First-principles data

In-Ga-Zn oxide (amorphous, 4:1:1 metal atomic ratio), O atom (bonded to 2 In and 1 Ga at 1.83 to 2.17 Å), pristine, quenched model 4 by HSE06 on r2SCAN geometries (remark: such values missed their lab check; a learned potential made the glass) → quadrupole coupling C_Q of ¹⁷O 4.98 MHz
amorphous In2O3, O atom (bonded to 4 In at 2.10 to 2.37 Å), defect-free, quenched sample 3 by LAK on r2SCAN geometries (remark: such values missed their lab check; a learned potential made the glass) → quadrupole coupling C_Q of ¹⁷O -2.75 MHz
amorphous In-Ga-Zn oxide (In:Ga:Zn = 4:2:3), O atom (bonded to 1 In and 2 Ga; 3.50 Å from the defect) at an O vacancy holding two H (charge +2; as one H on metal and a hydroxyl; the missing O was bonded to 2 In and 2 Ga; nearest metals Ga at 1.8 Å, Ga at 2.2 Å, In at 2.4 Å, In at 2.5 Å and Zn at 3.5 Å) by LAK on r2SCAN geometries (remark: such values missed their lab check; a learned potential made the glass; the sign means little, as η is near 1) → quadrupole coupling C_Q of ¹⁷O 4.03 MHz
In-Ga-Zn oxide (amorphous, 1:3:2 metal atomic ratio), O atom (bonded to 2 Ga and 1 Zn at 1.83 to 2.04 Å), pristine, quenched model 3 by r2SCAN with semicore states (remark: such values missed their lab check; a learned potential made the glass; the sign means little, as η is near 1) → quadrupole coupling C_Q of ¹⁷O -4.64 MHz